Compound, Symmetry, Method, Bare plasma frequency ωpl [eV], Root-mean-square Fermi velocity [×10⁵ m/s], λ × ρ0 [×10⁻¹⁶ Ω m²], Plasma frequency along the direction where it is lowest [eV], Maximum Drude plasma frequency [eV], Resistivity–mean free path product along the best axis [×10⁻¹⁶ Ω m²]
Sc6RuCu, No. 139, DFT (r2SCAN), 2.33, 2.32, 24.1, 1.27, 2.71, 18.6
Y3InAl3, C2/m, DFT (r2SCAN), 2.22, 3.00, 32.3, 2.05, 2.47, 26.5
Sr3PdGa3Ge2, P-62m, DFT (r2SCAN), 3.47, 4.99, 22.7, 3.13, 3.62, 21.1
CrNiIr6, No. 123, DFT (r2SCAN), 6.45, 5.20, 6.68, 6.13, 6.61, 6.48
YIr2CuB, No. 123, DFT (r2SCAN), 3.82, 7.49, 25.8, 3.24, 4.78, 17.2
Ba2RhAu3Sn4, No. 115, DFT (r2SCAN), 4.38, 5.89, 16.7, 2.77, 5.00, 12.6
Sc2CuSi, No. 11, DFT (r2SCAN), 2.66, 2.83, 21.0, 2.20, 3.06, 17.0
TaPdPt4, No. 12, DFT (r2SCAN), 4.10, 4.29, 14.4, 3.64, 4.69, 12.8